r2SCAN+rVV10 predicts that a Mo atom (in C5MoO5; bonded to 5 C, and to Si and 2 Ni of the surface) of reacted Mo(CO)6 (split into C5MoO5 (on Ni and Si) and CO (on Ni)) on pristine (010) facet of Pnma NiSi (smallest lattice constant b) (coverage = 0.89/nm2) (remark: the thin slab distorts; the surface is metastable, as it has a lower form; other products may be lower) has a shortest bond length Mo-C of 2.01 Å, a longest bond length Mo-C of 2.08 Å, a bond length Mo-Si (to the surface) of 2.59 Å, a shortest bond length Mo-Ni (to the surface) of 2.88 Å, a longest bond length Mo-Ni (to the surface) of 2.98 Å and a height above the adsorbate-free surface's top heavy atom of 2.5 Å.

r2SCAN meta-GGA predicts that an O atom (of a hydroxyl; neighbours Zn at 2.01 Å (which has 4 O), In at 2.28 Å (6 O), In at 2.30 Å (5 O); H at 0.987 Å; 0.99 Å from the defect) at interstitial H (charge +1; as a hydroxyl; nearest metals Zn at 2.4 Å, In at 2.6 Å, In at 2.7 Å, Zn at 2.9 Å and Zn at 3.0 Å) in a-InGaZnO<sub>4</sub> model prepared by cooling at 3 K/ps (remark: such values missed their lab check; a learned potential made the glass) has a quadrupole coupling C_Q of ¹⁷O of -5.00 MHz and a field-gradient asymmetry η of 0.29.

RPBE//rev-vdW-DF2 gives the reaction Ru(C6H6)(chd)* → Ru(chd)* + C6H6* on Ru(0001) precovered with 7.5 O per nm² (1.59 nm² cell, chd: 1,3-cyclohexadiene) (remark: any barrier to entering the layer is left out; DFT didn't follow the whole path; the saddle is mainly another motion than the bond's breaking) an energy of the transition state relative to the gas-phase reactant of 1.86 eV.

ωB97X-D3(BJ) gives WCl<sub>5</sub> + SiCl<sub>2</sub> → W(SiCl<sub>3</sub>)Cl<sub>4</sub> (insertion, gas phase) a Hirshfeld charge on the W in the product of 0.36 e and a Hirshfeld charge on the Si in the product of 0.24 e.

optB88-vdW//rev-vdW-DF2 predicts that conversion of the ring species cyclo[C(CHCH<sub>3</sub>)CHCHCHCHCH]* to cyclo[C(CHCH<sub>2</sub>)CHCHCHCHCH]* with release of H* onto Mo(110) (remark: not checked against measurements) has a reaction energy (each species adsorbed separately) of -0.66 eV.

r2SCAN meta-GGA gives the asymmetric 27.8° grain boundary (2 -8 7)/(-10 4 1) (Σ13) in CsCl-type IrAl a radius of the largest interstitial hole, to the nearest nucleus of 2.36 Å.

HSE06 ΔSCF on r2SCAN+rVV10 geometries gives a Hf atom (in C6H18HfN3; bonded to 3 N, and to P of the surface) of the adsorbed product of the step Hf(NMe2)4 → Hf(NMe2)3* + NMe2* on bare InP(110) (coverage 0.68 per nm²) (remark: its lab check passed, but had no case like this; its calibration, in a metal, may not carry over; the product may have lower forms; less sure for a transition metal in a compound) a core-level Hf 4f7/2 binding energy (from the vacuum level of the adsorbate-free surface, calibrated to one measured line) of 20.85 eV.

r2SCAN+rVV10//rev-vdW-DF2 gives the reaction Al(CH3)(Cp)* → Al(CH3)* + (Cp)* on Al-terminated θ-CuAl2(001) (remark: the same calculation in rev-vdW-DF2 missed its lab check; a bond is so stretched that an adsorbate may be little more than its pieces) an activation barrier from the adsorbed reactant of 0.01 eV.

r2SCAN+rVV10 predicts that the band of the antisymmetric N-H stretch of hydrogen-bonded NH2 bonded to two Si (one mode per cell) at the reacting site after the step N-MoCl4* + NH3 → N-MoCl3(NH2)* + HCl (earlier: MoCl5 binds at N-H and loses Cl as HCl; one surface proton had also moved) on (0001) face of beta-Si<sub>3</sub>N<sub>4</sub> carrying 6.0 NH<sub>2</sub> sites and 6.0 NH sites per nm² (slab model with a cell area of 1.5 nm²) (remark: such values missed their lab check in r2SCAN+rVV10; the product may have lower forms) has a harmonic wavenumber of 2921 cm-1 and a harmonic wavenumber with D in place of H of 2137 cm-1.

HSE06 hybrid DFT predicts that a substitutional bromine impurity at the oxygen site (BrO) in tetragonal GeO<sub>2</sub> (remark: a further charge may be stable; this method missed its lab check) has a highest stable charge of 1 e and a lowest stable charge of 0.00 e.

r2SCAN+rVV10 gives the reaction Cl(g) → Cl(surface) on bare Al(111) following chlorine adsorption, 1.2 × 10¹⁴ cm⁻² Cl added (in-plane supercell area: 0.83 nm2) (remark: this method missed its lab check) a mean reaction energy (from zero up to this coverage) of -3.54 eV.

r2SCAN on HSE06 geometries gives a vacancy–fluorine defect pair (VGa–FO) in monoclinic Ga<sub>2</sub>O<sub>3</sub> (charge +1, spin 3/2, on the Ga site with 4 O at a mean 1.84 Å and the O site with 3 Ga at a mean 1.91 Å, about Cs symmetry, nucleus: O with 3 Ga at 1.85 to 1.96 Å, 2.53 Å from the atom with the most spin, mean of 2 alike) (remark: the ground state is unsure) a quadrupole coupling eQVzz/h of ¹⁷O of 3.84 MHz and a net spin on the atom (in its Voronoi cell) of 0.114 electrons.

r2SCAN meta-GGA gives C-segregated Mo(110)/wz-AlN(000-1) coincidence interface, N-terminated (one solute atom per 0.84 nm², with AlN strained 1.4% and -0.6% to fit a 6:5 surface-cell match at 19.5° rotation) (remark: not checked against measurements; an idealized interface, with no sites tried inside the AlN) a segregation energy from an interstitial site in bulk Mo (negative if bound) (most stable site) of -1.33 eV.

ωB97M-V//ωB97X-D3(BJ) predicts that gaseous BEt2 (name: diethylboron) has a B 2p share of the orbital emptied by vertical ionization of 57 %, a B 2s share of the orbital emptied by vertical ionization of 14 %, a H 1s share of the orbital emptied by vertical ionization of 13 %, a C 2p share of the orbital emptied by vertical ionization of 5 %, a share of the orbital emptied by vertical ionization that lies outside the free atoms' occupied shells of 8 % and a root-mean-square radius of the orbital emptied by vertical ionization of 1.6 Å.

r2SCAN+rVV10//rev-vdW-DF2 predicts that NH<sub>2</sub> adsorbed on Ir(111) already carrying 7.8 F adatoms per square nanometre (periodic surface cell of 1.03 square nanometres) (remark: the same calculation in rev-vdW-DF2 missed its lab check on clean surfaces) has a formation energy (against NH3(g) and H2(g)) of -1.19 eV and a change in adsorption energy from the clean surface (positive if weaker) of -0.59 eV.

PBE0-D3(BJ) gives the gas-phase reaction BCl2(OEt) → BCl(OEt) + Cl a B-Cl distance to the leaving ligand in the reactant of 1.765 Å, a total Wiberg-Mayer bond order to the leaving ligand of 1.12, a relaxed force constant of the bond that breaks of 322 N/m, a Bader charge on the leaving ligand in the reactant of -0.71 e and an electronic dissociation energy to unrelaxed fragments of 505 kJ/mol.

r2SCAN-D4//ωB97X-D3(BJ) gives the gas-phase protolysis Ir(C2H4)2Cp + N2H4 → Ir(NH2NH)(C2H4)2 + CpH (remark: the same calculation in ωB97M-V missed its lab check on transition metals' reaction enthalpies) a reaction enthalpy at 298 K of 110.2 kJ/mol.

r2SCAN meta-GGA predicts that an In atom (bonded to 5 O at 2.08 to 2.16 Å) in amorphous In-Ga-Zn oxide (In:Ga:Zn = 2:1:2) (defect-free, quenched sample 2) (remark: such values missed their lab check, which had only other elements; a learned potential made the glass) has a quadrupole coupling C_Q of ¹¹⁵In of 104 MHz and a field-gradient asymmetry η of 0.46.

scalar-relativistic r2SCAN predicts that an isolated pair of neutral As and Ag atoms (lowest electronic state found, positive if the Ag end is positive) (remark: the basis may hold a barely bound electron too tightly) has a dipole moment (0.35 Å apart) of -0.69 D.

TASK predicts that a near-interface H_i at the GaN(0001)/Al<sub>2</sub>O<sub>3</sub> interface (5.1 Å into GaN from interface 2, N face (000-1) of GaN against Al<sub>2</sub>O<sub>3</sub>, bonded to 1 N at charge +1 and to 3 Ga at charge -1) (remark: one site in one model; the same calculation in HSE06 missed its lab check) has an effective correlation energy U (charge 0) of -2.13 eV.

PBE0-D3(BJ) predicts that the gas-phase reaction SnF3(OH) → SnF3 + OH has a Sn-O distance to the leaving ligand in the reactant of 1.922 Å, a total Wiberg-Mayer bond order to the leaving ligand of 0.82, a relaxed force constant of the bond that breaks of 383 N/m, a Bader charge on the leaving ligand in the reactant of -0.57 e and an electronic dissociation energy to unrelaxed fragments of 355 kJ/mol.

ωB97X-D3(BJ) predicts that gaseous CHFClBr (name: bromochlorofluoromethane) has a Br-C-H angle of 108 degrees, a Cl-C-F angle of 110 degrees, a Cl-C-H angle of 109 degrees and a F-C-H angle of 110 degrees.

r2SCAN on PBEsol geometries gives oxygen atoms inserted at random interstitial positions in ScAl<sub>3</sub> (space group Pm-3m, #221) (2.9 defects per 100 lattice sites) a density of states at the Fermi level of 0.31 states/(eV atom).

r2SCAN meta-GGA predicts that Mg on Si's site in diamond cubic Si (space group Fd-3m) (in its lowest form at each charge) has a relaxation volume (charge 0) of 11.6 Å³, a slope of the formation energy with tensile biaxial strain in the (001) plane (charge 0) of -88 meV/%, a slope of the formation energy with tensile strain under uniaxial stress along [110] (charge 0, minimum over orientations) of -53 meV/% and a slope of the formation energy with tensile strain under uniaxial stress along [110] (charge 0, maximum over orientations) of -30 meV/%.

ωB97M-V//ωB97X-D3(BJ) gives the gas-phase dissociative electron attachment e⁻ + RuCpH(CO)2 → RuH(CO)2 + Cp⁻ (remark: not checked against measurements) a thermochemical threshold energy at 0 K of 2.74 eV.

HSE06 ΔSCF on r2SCAN geometries gives an O atom (neighbours Zn at 1.89 Å (which has 4 O), Zn at 1.93 Å (4 O), Zn at 1.95 Å (4 O), Zn at 1.96 Å (4 O)) in indium zinc oxide (amorphous, 1 In per 3 Zn) (defect-free, melt-quenched sample 4) (remark: not checked against measurements; a learned potential made the glass) a core-level O 1s binding-energy shift (relative to its element's mean in the defect-free film) of -0.07 eV.

ωB97M-V//ωB97X-D3(BJ) gives the gas-phase dissociation SnCpCl3⁺ → SnCl3⁺ + Cp (remark: not checked against measurements) a dissociation energy at 0 K of 2.36 eV.

PBEsol on rescaled r2SCAN geometries predicts that a free-standing (111) slab, 0.51 nm thick, of CoSi (space group P2<sub>1</sub>3, #198) (8 atomic layers thick, inequivalent surfaces, Co termination on top, cleaved 0.71 Å above the next Si plane) (remark: a lower magnetic state may have been missed; functionals differ widely on its moments) has a largest atomic magnetic moment of 0.51 μB, a lowest atomic magnetic moment (negative if opposed to the largest) of -0.17 μB and a net sum of the atomic magnetic moments (per 16-atom cell) of 2.66 μB.

r2SCAN+rVV10 gives SiH2(NHtBu)2 adsorbed on fluorinated monoclinic HfO2(-111), with 18.3 F per nm² (molecularly adsorbed at 0.76 per nm²) (remark: not checked against measurements; the surface is metastable, as it has a lower form; a bond of the surface opens) an adsorption energy (negative if bound) of -1.14 eV.

rev-vdW-DF2 + harmonic transition-state theory gives out-diffusion of nitrogen at the (100) face of rhodium (1.7 N atoms/nm², from the lowest-energy site at a depth of 2.15–4.3 Å to the lowest-energy site within 2.15 Å below the surface) a log10 of the rate constant in s⁻¹ (200 °C) of -2.2, a log10 of the rate constant in s⁻¹ (300 °C) of 0.4 and a log10 of the rate constant in s⁻¹ (400 °C) of 2.3.

HSE06 hybrid DFT gives an O vacancy in a stack of monoclinic HfO2(010) between W(110) electrodes with 5.6 more O per nm² (1.8 Å from the electrode's outer plane at interface 1, at a site bonded to 2 Hf + 2 W, 9.4×10¹³ per cm²) (remark: one site in one model; includes a wider rearrangement of the stack; not checked against measurements) a formation energy at the electrode's Fermi level (against O2 molecules) of 4.69 eV, a scavenging energy to move this site's O into the electrode (negative if favourable) (between the electrode's inner atoms) of 5.25 eV and an energy to move this site's O to the nearer interface (negative if favourable) of 0.91 eV.

HSE06 + Boltzmann transport with a constant relaxation time predicts that LaPdAs (space group P63/mmc) (r2SCAN structure) (remark: the same calculation in r2SCAN missed its lab check on Hall coefficients for a constant mean free path; its Fermi surface is small, so slight doping could change this greatly; the mean Hall coefficient's sign depends on the scattering that is assumed; so anisotropic that a polycrystal's value can lie far from the mean) has an ordinary weak-field Hall coefficient at 295 K (negative if electron-like) (field along a) of 303 ×10⁻¹⁰ m³/C, an ordinary weak-field Hall coefficient at 295 K (negative if electron-like) (field along c) of 275 ×10⁻¹⁰ m³/C and an ordinary weak-field Hall coefficient at 295 K (negative if electron-like) (averaged over directions) of 294 ×10⁻¹⁰ m³/C.